First-principles data

Task: estimate the rSCAN result for W3Pt (Pm-3n) (+2% biaxial strain in the (001) plane).
Answer: electronic density of states near the Fermi level (within about 0.2 eV) 0.907 states/eV per atom

Task: estimate the DFT-PBEsol result for Y6PdIn2 (P-62m) (+2.4% shear strain between [1-100] and [11-20]).
Answer: electronic density of states near the Fermi level (within about 0.2 eV) 1.479 states/eV per atom, energy relative to the unstrained structure 1.176 meV atom⁻¹ and shear stress τ 0.588 GPa

Task: estimate the DFT-r2SCAN result for Fe3AlB4 (Pmmm).
Answer: electronic density of states near the Fermi level (within about 0.2 eV) 0.259 states/eV per atom, spin polarization near EF -12.64 % and max. atomic spin moment ms 1.532 Bohr magnetons

Task: estimate the HSE03 result for Eu4PdCuZn2 (P-6m2) (remark: doubtful).
Answer: electronic density of states near the Fermi level (within about 0.2 eV) 0.666 states/eV per atom

Q: What does DFT-PBEsol give for YTaPb (P4/nmm, no. 129) (same cell size and shape as YTaGe)?
A: The electronic density of states near the Fermi level (within about 0.2 eV) is 0.840 states/eV per atom.

Q: What does DFT-PBEsol give for YPd6Sb (P4/mmm, no. 123)?
A: The electronic density of states near the Fermi level (within about 0.2 eV) is 0.363 states/eV per atom.

Task: estimate the TM result for Y2SnC (P63/mmc, no. 194).
Answer: electronic density of states near the Fermi level (within about 0.2 eV) 0.361 states/eV per atom

Task: estimate the DFT-PBEsol result for InCu5 (P-3m1, no. 164).
Answer: electronic density of states near the Fermi level (within about 0.2 eV) 0.281 states/eV per atom

Q: What does MN15-L give for Mg3CoAu2 (P4/mmm)?
A: The electronic density of states near the Fermi level (within about 0.2 eV) is 0.384 states/eV per atom.

Task: estimate the rMS-RPBEl result for Ir2CuAl4 (R-3m, no. 166) (+1.5% equibiaxial strain in (0001)).
Answer: electronic density of states near the Fermi level (within about 0.2 eV) 0.240 states/eV per atom

Q: What does rMS-RPBEl give for Ba2Ga3Al4Ge (P-4m2, no. 115) (+1.5% equibiaxial strain in (001))?
A: The electronic density of states near the Fermi level (within about 0.2 eV) is 0.237 states/eV per atom.

Task: estimate the MS0 result for MgNiGa (I4mm, no. 107) (same cell size and shape as MgPdGa).
Answer: electronic density of states near the Fermi level (within about 0.2 eV) 0.424 states/eV per atom and ⟨vF⟩ 6.295 10⁵ m/s

Q: What does DFT-r2SCAN give for FeCN2 (P63/mmc, no. 194) (remark: not the ground state)?
A: The electronic density of states near the Fermi level (within about 0.2 eV) is 0.373 states/eV per atom, the spin polarization near EF is -100 % and the max. atomic spin moment ms is 3.619 Bohr magnetons.

Q: What does OFR2 give for MnCo2Zn (Fm-3m, no. 225)?
A: The electronic density of states near the Fermi level (within about 0.2 eV) is 0.926 states/eV per atom, the ⟨vF⟩ is 1.821 10⁵ m/s, the spin polarization near EF is 52.14 % and the max. atomic spin moment ms is 2.468 Bohr magnetons.

Task: estimate the vdW-DF2 result for ZnY2Cu2 (P4/mbm, no. 127) (remark: doubtful).
Answer: electronic density of states near the Fermi level (within about 0.2 eV) 0.834 states/eV per atom

Task: estimate the DFT-HSE06 result for SrAuAs (P-6m2, no. 187) (+1.2% equibiaxial strain in (0001)).
Answer: electronic density of states near the Fermi level (within about 0.2 eV) 0.114 states/eV per atom, energy relative to the unstrained structure 3.981 meV atom⁻¹ and mean in-plane stress σ∥ (positive = tensile) 2.132 GPa